## Ca2WMoO8 (I-4)
G₀W₀@r2SCAN, before the exciton results
one-shot GW bandgap before subtracting the exciton binding energy: 6.02 eV

## zinc-blende BP
G₀W₀@r2SCAN, before the exciton results
one-shot GW bandgap before subtracting the exciton binding energy: 2.14 eV